Computed values

crystal  symmetry  method  result
CrMn2Fe5  I4/mmm  r2SCAN meta-GGA  electrons per atom (filled shells, Cr 3d) 5.0; band centre from the Fermi level (filled shells, Cr 3d) -3.22 eV; electrons per atom (filled shells, Mn 3d) 5.8; band centre from the Fermi level (filled shells, Mn 3d) -1.86 eV; electrons per atom (filled shells, Fe 3d) 6.7; band centre from the Fermi level (filled shells, Fe 3d) -2.55 eV
Rb2FeTe2  Ibam  r²SCAN+rVV10  electron density of states mass 10 m_e; effective density of conduction states at 300 K 8.2e+20 per cm³; distance to the next conduction band of its spin 0.00 eV; hole density of states mass 24 m_e; effective density of valence states at 300 K 2.9e+21 per cm³; distance to the next valence band of its spin 0.00 eV
PdCuZn3 intermetallic  #62  r2SCAN meta-GGA  absorption of a small sphere in water (400 to 700 nm) 26 μm²/μm³; absorption of a small sphere in water (700 to 1350 nm) 1.6 μm²/μm³
rhombohedral Dy2Zn17  -  r2SCAN meta-GGA  mean Bader charge (Dy) 1.52 e; mean Bader charge (Zn) -0.18 e